| crystal | space group | system | theory | result |
|---|---|---|---|---|
| Ca2Mg2RuO2 | I4/mmm | - | r2SCAN+rVV10 | surface energy for the energetically favored orientation and termination 0.91 J/m² |
| W7TcSi2 | P4/mmm | element: Si | DFT (r2SCAN) | surface energy for the energetically favored orientation and termination 2.30 J/m²; WF of the most easily formed facet in its most stable termination 4.45 eV; plan-view Si share of the lowest-surface-energy plane 80 % |
| Ba2La5As4S3 | I4/mmm | - | DFT (r2SCAN) | surface energy for the energetically favored orientation and termination 0.29 J/m²; WF of the most easily formed facet in its most stable termination 1.70 eV |
| RbNa9Pt14Cu5Au | C2/m | - | DFT (r2SCAN) | surface energy for the energetically favored orientation and termination 0.07 J/m²; WF of the most easily formed facet in its most stable termination 1.22 eV |
| Ni8RhGa | Cmmm | element: Rh | DFT (r2SCAN) | surface energy for the energetically favored orientation and termination 1.55 J/m²; WF of the most easily formed facet in its most stable termination 4.91 eV |
| ordered BaSc2OsSn0.5Ge0.5 | P4/nmm | - | DFT (r2SCAN) | surface energy for the energetically favored orientation and termination 0.22 J/m²; WF of the most easily formed facet in its most stable termination 2.07 eV |
| NaCo3O6 | C2/m | - | DFT (PBEsol) | surface energy for the energetically favored orientation and termination 0.32 J/m²; WF of the most easily formed facet in its most stable termination 7.34 eV |
| Ca5Ni6Rh6Ga7 | R-3m | element: Rh | DFT (r2SCAN) | surface energy for the energetically favored orientation and termination 0.83 J/m²; WF of the most easily formed facet in its most stable termination 2.84 eV; plan-view Rh share of the lowest-surface-energy plane 7 % |
| Ca2YO3 | I4/mmm | - | r2SCAN+rVV10 | surface energy for the energetically favored orientation and termination 0.69 J/m²; WF of the most easily formed facet in its most stable termination 3.35 eV |
| Ba2Ti3TaAs4O2 | Cmmm | - | DFT (r2SCAN) | surface energy for the energetically favored orientation and termination 0.58 J/m²; WF of the most easily formed facet in its most stable termination 1.11 eV |
| SrY2Zr6N9 | R-3m | - | DFT (r2SCAN) | surface energy for the energetically favored orientation and termination 1.34 J/m²; WF of the most easily formed facet in its most stable termination 3.08 eV |
| BaCaN | F-43m | - | r2SCAN+rVV10 | surface energy for the energetically favored orientation and termination 0.38 J/m² |
| Sr5O4 | P4/nmm | - | r2SCAN+rVV10 | surface energy for the energetically favored orientation and termination 0.20 J/m² |
| Ca3Y2Hf7Al2Te5 | I4/mmm | - | DFT (PBEsol) | surface energy for the energetically favored orientation and termination 0.34 J/m²; WF of the most easily formed facet in its most stable termination 3.14 eV |
| BaNb7O9 | P4/mmm | - | DFT (r2SCAN) | surface energy for the energetically favored orientation and termination 0.87 J/m²; WF of the most easily formed facet in its most stable termination 3.01 eV |
| SrHf20S12 | P2/m | - | DFT (r2SCAN) | surface energy for the energetically favored orientation and termination 0.70 J/m²; WF of the most easily formed facet in its most stable termination 1.37 eV |